DFT results

| crystal | case | method | remark | workfunction [eV] |
|---|---|---|---|---|
| SnWSe4 | 2D slab | PBE | - | 5.06 |
| GeSSe | 2D slab, in-plane εxx = εyy = -0.8% | PBEsol | doubtful | 5.43 |
| GaAuSSe | 2D slab, at the lattice parameters of InGaSSe | PBEsol | doubtful | 5.12 |
| NbTaPdS6 | 2D slab | PBE | - | 5.53 |
| ReMoS4 | 2D slab | PBE | - | 4.46 |
| Sc4COCl4 | 2D slab | r2SCAN | - | 4.21 |
| MoTaSeTe3 | 2D slab, uniaxial ΔL/L0 = +1% along the in-plane direction orthogonal to a shortest lattice vector | LDA+SOC | doubtful | 5.18 |
| ZrSeTe | 2D slab | PBEsol | doubtful | 4.92 |
| HfTe2 | sheet | PW91 | - | 4.81 |
| TiSeTe | sheet | PBEsol | - | 5.22 |
| In2Te3 | sheet | PBE | - | 5.38 |
| TaHfSe4 | 2D slab, uniaxial ΔL/L0 = +2% along the in-plane direction orthogonal to a shortest lattice vector | PBEsol | - | 4.93 |
| MoTaS4 | 2D slab | PBEsol | - | 6.00 |
| NbSeS | 2D slab | r2SCAN+SOC | doubtful | 5.79 |
| GeSb2S4 | 2D slab, in-plane εxx = εyy = +1% | PBEsol | doubtful | 5.15 |
| InTaPI | 2D slab | rSCAN | doubtful | 3.41 |
| Cd2AsBr | 2D slab | PBEsol | doubtful | 4.76 |
| SnIn2Se4 | sheet | HSE06 | doubtful: this k-mesh is coarse for a metal | 5.31 |
| HgGeTe2 | 2D slab, in-plane εxx = εyy = +1.2% | LDA | doubtful | 5.19 |
| ordered GeS0.25Se1.75 | 2D slab | r2SCAN | doubtful | 5.86 |
| Mo2NbS3Se3 | 2D slab, in-plane εxx = εyy = +1% | PBE | doubtful | 5.47 |
| NbHfS4 | 2D slab, +2.4% uniaxial strain along the shortest lattice vector | PBE | - | 5.41 |
| TiSe2 | 2D slab | PBEsol | - | 5.32 |
| Ta2NaS4 | 2D slab | PBEsol | - | 5.70 |
| NiFI | 2D slab | WC | doubtful | 4.61 |
| YLaTe6 | 2D slab, in-plane εxx = εyy = +3% | PBE | - | 5.15 |
| AlCuPBr | 2D slab, in-plane εxx = εyy = -0.5% | PBE | doubtful | 4.42 |
| MnTe | 2D slab | PBE | doubtful | 4.22 |
| ZrSn2Te4Se2 | 2D slab | r2SCAN | - | 5.45 |
| VCrCl6 | sheet, -1% uniaxial strain in its plane, at right angles to a shortest lattice vector | PBEsol | - | 5.77 |
| SnTiSe4 | 2D slab, in-plane εxx = εyy = +0.75% | PBEsol | - | 5.86 |
| VOCl | sheet, +2.4% biaxial strain in its plane | LDA | - | 5.51 |